Computed values

Calculations on a Ga atom (with a share of the trapped electrons; neighbours O at 1.92, 2.01 and 2.09 Å; nearest metal Zn at 2.44 Å; 1.55 Å from the defect) at an O vacancy (charge 0; the missing O was bonded to 2 Ga and 1 Zn; nearest metals Zn at 1.5 Å, Ga at 1.5 Å, Ga at 2.6 Å, In at 3.3 Å and In at 3.8 Å) in amorphous InGaZnO4 of low density (5.24 g/cm³) with r2SCAN ΔSCF (remark: not checked against measurements; a learned potential made the glass; includes a lasting rearrangement of the glass) yield a ΔBE(Ga 2p) relative to the Ga mean in the defect-free film of -0.35 eV.